DFT results

DFT (r2SCAN) predicts that NbCo2Pt (P4/mmm) (on the lattice of VCo2Pt) has a C12 of 286.3 GPa, a C13 of 221.7 GPa, a C33 of 428.6 GPa, a C44 of 199.3 GPa, a maximum atom-resolved spin moment of 0.726 μ_B and an isotropic Poisson ratio (VRH) of 0.277.
DFT (r2SCAN) gives Rh2MnIn (P4/mmm, tetragonal) a C12 of 129.5 GPa, a C13 of 135.6 GPa, a C33 of 258.9 GPa, a C44 of 103.8 GPa, a maximum atom-resolved spin moment of 3.980 μ_B and an isotropic Poisson ratio (VRH) of 0.292.